First-principles data

According to vdW-DF-cx, Zn2CdAl2 (I4/mmm) has a density of states within about 0.2 eV of the Fermi energy of 0.362 states/eV per atom.
At the PBEsol level, SrCu2 (P6/mmm, no. 191) shows a density of states within about 0.2 eV of the Fermi energy of 0.384 states/eV per atom, an average Fermi velocity of 6.912 10⁵ m/s, a GH of 24.61 GPa, an E_VRH of 63.93 GPa, a stiffness matrix element C11 of 96.30 GPa and a stiffness matrix element C12 of 47.53 GPa.
According to HSE06, InGa2B2Bi5 (R3m, no. 160) (on the lattice of InGa2B2Sb5) has a density of states within about 0.2 eV of the Fermi energy of 0.114 states/eV per atom.
According to PBEsol, Zr2MoC (P-6m2) has a density of states within about 0.2 eV of the Fermi energy of 0.997 states/eV per atom.
According to HISS, Sr2IrRhN2 (Pmmm, no. 47) has a density of states within about 0.2 eV of the Fermi energy of 0.231 states/eV per atom.
At the MS1 level, L12-ordered Au3Cu (remark: doubtful: the k-mesh, or the interpolation on it, may be too coarse) shows a density of states within about 0.2 eV of the Fermi energy of 0.303 states/eV per atom and an average Fermi velocity of 8.070 10⁵ m/s.
According to r2SCAN, Pd2AuAl3 (P4/mmm, no. 123) has a density of states within about 0.2 eV of the Fermi energy of 0.247 states/eV per atom, an intraband plasma frequency ωp (isotropic average) of 7.753 eV, a basal-plane Drude plasma energy ħω_p of 7.943 eV, an ωp ∥ c of 7.357 eV, a direction-averaged ρλ of 9.901 10⁻¹⁶ Ω m² and an in-plane ρ0 × λ (⊥ c) of 9.579 10⁻¹⁶ Ω m².
According to rVV10, HfSTe (P3m1, no. 156) has a density of states within about 0.2 eV of the Fermi energy of 0.201 states/eV per atom.
At the PBEsol level, Pt2Sn (I4/mmm, no. 139) shows a density of states within about 0.2 eV of the Fermi energy of 0.352 states/eV per atom, an average Fermi velocity of 10.46 10⁵ m/s, an intraband plasma frequency ωp (isotropic average) of 7.514 eV, a basal-plane Drude plasma energy ħω_p of 6.973 eV, an ωp ∥ c of 8.495 eV and a direction-averaged ρλ of 9.504 10⁻¹⁶ Ω m².
At the HSEsol+SOC level, Sc2PtAg (P4/mmm, no. 123) (remark: doubtful) shows a density of states within about 0.2 eV of the Fermi energy of 0.473 states/eV per atom.
At the TM level, MgAgCu2 (P4/mmm) (on the lattice of MgRhCu2) shows a density of states within about 0.2 eV of the Fermi energy of 0.295 states/eV per atom and an average Fermi velocity of 9.917 10⁵ m/s.
At the HSE06 level, Zr2Te (P63/mmc, no. 194) (on the lattice of Zr2Se) shows a density of states within about 0.2 eV of the Fermi energy of 0.298 states/eV per atom.
Measurements on unstrained FeGe (hexagonal, P6/mmm) find an ordered moment of 1.67 μB (for Fe, 4.2 K). At the LAK level, hexagonal iron germanide (-3% biaxial strain in the (10-10) plane) shows a density of states within about 0.2 eV of the Fermi energy of 0.458 states/eV per atom, a spin polarization near the Fermi level of 3.78 % and a max. atomic spin moment ms of 2.426 μ_B.
At the optPBE-vdW level, TiPtS3Se (P3m1, no. 156) shows a density of states within about 0.2 eV of the Fermi energy of 0.759 states/eV per atom, a spin polarization near the Fermi level of 29.21 %, a GH of 10.62 GPa, an E_VRH of 29.21 GPa, a stiffness matrix element C11 of 96.49 GPa and a stiffness matrix element C12 of 44.17 GPa.
According to r2SCAN, SrScZn2Ga2 (P-3m1, no. 164) has a density of states within about 0.2 eV of the Fermi energy of 0.371 states/eV per atom, an intraband plasma frequency ωp (isotropic average) of 3.890 eV, a basal-plane Drude plasma energy ħω_p of 4.198 eV, an ωp ∥ c of 3.187 eV, a direction-averaged ρλ of 19.46 10⁻¹⁶ Ω m² and an in-plane ρ0 × λ (⊥ c) of 16.78 10⁻¹⁶ Ω m².
According to r2SCAN, HfZrIn (P4/nmm, no. 129) (-2.4% biaxial strain in the (110) plane) has a density of states within about 0.2 eV of the Fermi energy of 0.773 states/eV per atom, a strain-induced change in total energy of 19.48 meV per atom and an average in-plane stress (tensile positive) of -5.947 GPa.